First-principles data

PtSrH3 in Pm-3m was studied in r2SCAN, where its volume equals 11.2 Å³ per atom.

Within a learned potential, on a structure that the potential relaxed and DFT didn't, BiSc3Te6 in P-1 is found to have a volume by a learned potential, on a structure that it relaxed and DFT didn't of 30.93 Å³ per atom, a formation energy by a learned potential, on a structure that it relaxed and DFT didn't of -1.079 eV per atom and an energy above rivals by a learned potential, on a structure that it relaxed and DFT didn't of 27 meV per atom.

BiBa4SbTe in I2_12_12_1 was studied in optB86b-vdW, where its density equals 5.88 g/cm³ and its energy above competing phases equals 1 meV/atom.

Al3Re5Hf2 in R-3m was studied in r2SCAN, where its volume equals 15.5 Å³ per atom.

LaV2Ag in Cmmm was studied in r2SCAN, where its net magnetic moment equals 0.00 μB per atom.

Fe8Mn3Nd3B4 in P6/mmm was studied in r2SCAN, where its density equals 7.49 g/cm³, its energy above competing phases equals 69 meV/atom and its states at Fermi level equals 0.61 per eV per atom.

Cu2Co3Y in P6/mmm was studied in r2SCAN, where its net magnetic moment equals 0.00 μB per atom.

Within r2SCAN, TaHf2MnN5 in Cmcm is found to have a net magnetic moment of 0.00 μB per atom.